Calculated properties

Crystal  Space group  Case  Method  Remark  Surface energy γ [J/m2]
La4In3 (10-10) surface  R-3, no. 148  thickness t = 8.4 Å  SevenNet-l3i5 (machine-learned potential)  -  0.4
La3Au2Si4 (010) surface  C2/m, no. 12  thickness t = 4.2 Å  GGA-PBEsol  -  1.3
ScNbGe  P4/nmm  (001) surface, 14.8 Å film  r²SCAN  -  1.1
Ag8As  I4/mmm  (100) surface, 17.3 Å film  HSE  doubtful: it includes the strain energy of another functional's geometry  0.9
V4Pd  Fmmm  (100) surface, 6.1 Å film  SevenNet-l3i5 (machine-learned potential)  -  2.4
CsNaTe  P4/nmm  (100) surface, 5.2 Å film  DFT-LDA  doubtful: it includes the strain energy of another functional's geometry  0.3
Cd2SnSiP4 (100) surface  I-4, no. 82  thickness t = 14.4 Å  HSE  -  0.9
TaSn2 (010) surface  Fddd, no. 70  thickness t = 9.8 Å  GGA-PBEsol  -  1.4
ordered Ta0.375Nb0.625 (110) surface  P4/mmm, no. 123  thickness t = 11.6 Å  HSE  doubtful: it includes the strain energy of another functional's geometry  2.4
MnAgAl2 (110) surface  P4/mmm, no. 123  thickness t = 5.9 Å  r²SCAN  -  1.4
MgTaRh2  P4/mmm  (110) surface, 10.7 Å film  HSEsol+SOC  doubtful: it includes the strain energy of another functional's geometry  2.1
ordered Hf0.25Ti0.75Si (010) surface  Pmc2_1, no. 26  thickness t = 10.1 Å  GGA-PBEsol  -  2.7
antifluorite Rb2O  Fm-3m  (110) surface, 4.7 Å film  DFT-LDA  -  0.4
Y6GaSb2 (10-10) surface  P-62m, no. 189  thickness t = 7.1 Å  PET-OMat-S (machine-learned potential)  -  0.8
Ag8In2Sn (001) surface  C2/m, no. 12  thickness t = 12.7 Å  r²SCAN+D3(BJ)  -  1.2
Ti6CO2  Pnnm  (001) surface, 4.4 Å film  HSE  doubtful: it includes the strain energy of another functional's geometry  2.0
Ca3Pt2Au (100) surface  Cmmm, no. 65  thickness t = 9.8 Å  r²SCAN  -  0.7
BaGa5  P6/mmm  (10-10) surface, 7.9 Å film  BEEF-vdW  doubtful: it includes the strain energy of another functional's geometry  0.5
UMoC2  Pnma  (001) surface, 11.0 Å film  LDA+SOC  doubtful: it includes the strain energy of another functional's geometry  3.4
Hf5MoFe4 (110) surface  P4/mmm, no. 123  thickness t = 4.4 Å  r²SCAN  -  2.3
Ti3TaIn2C2 (11-20) surface  P3m1, no. 156  thickness t = 6.2 Å  r²SCAN  -  2.3
CoCu6Al (11-20) surface  R-3m, no. 166  thickness t = 4.0 Å  GGA-PBEsol  -  1.7
FeAl6Si2  P-62m  (10-10) surface, 17.3 Å film  GGA-PBEsol  -  1.0
SrTeF6  C2/m  (100) surface, 8.9 Å film  r²SCAN  -  0.1
Li4SrBi2 (11-20) surface  R-3m, no. 166  thickness t = 4.8 Å  r²SCAN  -  0.5
ordered Sr0.5Ca0.5O (110) surface  P4/mmm, no. 123  thickness t = 22.3 Å  GGA-PBEsol  -  0.6
Ag4Zn (110) surface  C2/m, no. 12  thickness t = 10.2 Å  HSE  doubtful: it includes the strain energy of another functional's geometry  1.0
Ba2AuP (11-20) surface  R-3m, no. 166  thickness t = 18.5 Å  HSE  -  0.6
YPd3Au4 (100) surface  I4/mmm, no. 139  thickness t = 8.1 Å  r²SCAN  -  1.2
TiTaFeCo  F-43m  (110) surface, 4.2 Å film  MACE-MPA-0 (machine-learned potential)  -  2.1
Ag8In (100) surface  I4/mmm, no. 139  thickness t = 13.0 Å  GGA-PBEsol  -  1.1
Sc2IrCoGa4 (010) surface  Amm2, no. 38  thickness t = 6.1 Å  HSE  doubtful: it includes the strain energy of another functional's geometry  1.7